Simulation summary

* Pt2Ag [I4/mmm]: HISS average DOS within approximately ±0.4 eV of the Fermi level 0.684 states/eV per atom
* Ge8S3Se3Te2 [Cm], ultrathin sheet, 1L: r²SCAN+rVV10 energy of cleavage 0.44 J/m2
* M'-LuTaO4 [P2/c], Sr substituting for Lu, 1 in 4: PBEsol (remark: doubtful: the moment doesn't fit the electron count, so bands are partly filled on this k-mesh) theoretical largest gap near EF 4.127 eV, theoretical occupied-unoccupied gap 0.000 eV
* indium tantalate [I4_1md], neutral O vacancy (next to 1 In and 2 Ta), 24-atom supercell: HSE06 theoretical largest gap near EF 2.330 eV, theoretical occupied-unoccupied gap 2.330 eV
* Ni2Mo3O8 [P6_3mc], Bi replacing Ni (6-fold site), site fraction 1/4: LDA+U (remark: doubtful: the cells may differ in a second way, such as a distortion that only some of them made, so their differences needn't come from the stated change) highest spin moment of any atom 1.702 Bohr magnetons
* Zr2TaSnSe8, neutral Ta-on-Zr antisite (site 1 of 2) in a sheet, 36-atom cell, from the pure elements: r2SCAN energy of formation 1.92 eV
* ScPt2Si2 [P4/nmm], (1 0 0) facet, 7.7 Å thick film: PET-OMat-S (machine-learned potential) specific surface energy 1.35 J/m2
* Ca2CdSbBi [Cmc2_1], neutral Sb on the Cd site, 30-atom supercell: r²SCAN+D3(BJ)-ATM theoretical largest gap near EF 0.361 eV, theoretical occupied-unoccupied gap 0.000 eV